First-principles data

SrLaAlVO6 (I-4m2)
functional: r2SCAN+U
maximum local magnetic moment: 0.76 μ_B
magnetic polarization J: 0.00 T
energy by which FM order is favored over the best competing order: -8.8 meV per magnetic atom